Computed values

ScAl3Si2O10 (Pnn2)
functional: DFT-r2SCAN
E_f: -3.26 eV atom⁻¹

FrScO2 (P63/mmc)
functional: DFT-r2SCAN
E_f: -2.67 eV atom⁻¹

Ir5Rh3 (P4/mmm)
functional: BEEF-vdW
computed Eg: 0.00 eV

Mg2PbGeN4 (Pmn21), cell parameters taken from Mg2SnGeN4
functional: DFT-PBEsol
remark: doubtful
low-frequency dielectric constant: 11.3

barium hexafluorosilicate (R-3m)
functional: DFT (LDA)
computed direct gap Eg,dir: 7.339 eV

ScAl2B6 (P6/mmm)
functional: DFT-r2SCAN
ρ: 3.380 g cm⁻³
average nearest-neighbor distance: 1.964 Å
lattice parameter along the a axis: 5.265 Å
cell length c: 3.352 Å
average distance from the Sc site to its 12 nearest neighbors: 2.435 Å

chalcopyrite zinc tin arsenide (I-42d), +1% biaxial strain parallel to (001)
functional: DFT-HSE06
frequency of the lowest Γ-point optical mode (negative values denote imaginary frequencies): 67.11 cm-1

MgIr2Sn2 (P-3m1), -0.75% biaxial strain parallel to (11-20)
functional: PET-OMat-S (machine-learned potential)
volume: 19.2 Å³ per atom

dimanganese arsenide (P4/nmm), cell parameters taken from Mn2Sb
functional: DFT-PBEsol
average nearest-neighbor distance: 2.525 Å
average distance from the As site to its 9 nearest neighbors: 2.628 Å

Cu2ZnSiO4 (C2/m)
functional: HSEsol
computed Eg: 2.61 eV

Ga2AsSb (P3m1), +1.2% [11-20] uniaxial strain
functional: DFT-r2SCAN
frequency of the lowest Γ-point optical mode (negative values denote imaginary frequencies): 40.12 cm-1

Sr5Ca3Ru2N8 (P1)
functional: AM05
remark: doubtful: it includes the strain energy of another functional's geometry
Ca4RuN4–Sr4RuN4 mixing energy (P-1 endmembers as reference): 2.968 meV atom⁻¹